DFT results

t-HfO2 by r2SCAN meta-GGA (remark: doubtful: it includes the strain energy of another functional's geometry) -> structural energy difference relative to the Pca21 form 26.67 meV/atom
orthorhombic Ag3Cu2NiSn2 (Pmm2, orthorhombic), -1.5% biaxial strain in (010), no Poisson relaxation by DFT (PBEsol) -> avg. NN distance rNN 2.680 Å, distance from nickel to the closest atom in its first coordination shell 2.621 Å, maximum distance from Ni to its first-shell neighbors 2.879 Å
tetragonal ordered Ga2P0.5Sb0.5Bi (I-42m, tetragonal), at 1 GPa by DFT (PBEsol) -> cell volume per atom 27.0 Å3/atom
tetragonal ordered Ge0.5Sn0.5O (P4mm, tetragonal), keeping the CdSnO2 lattice by rev-vdW-DF2 -> avg. NN distance rNN 2.208 Å, average nearest-neighbor distance at the 4-coordinate Ge site 2.184 Å
orthorhombic Co2TiAg (Pmm2, orthorhombic) by MACE-MPA-0 (machine-learned potential) (remark: without LO-TO splitting) -> highest Γ-point phonon frequency 243 cm⁻¹
alpha-BeCl2, +2% biaxial strain in (100), no Poisson relaxation by rVV10 (remark: without LO-TO splitting) -> highest Γ-point phonon frequency 651 cm⁻¹
tetragonal HfNiSi2 (P4/mmm, tetragonal) by DFT (PBE) -> cell volume per atom 14.4 Å3/atom
hexagonal GdZnTl (P63/mmc, hexagonal) by PBEsol+U -> magnetic moment per atom 2.48 μB per atom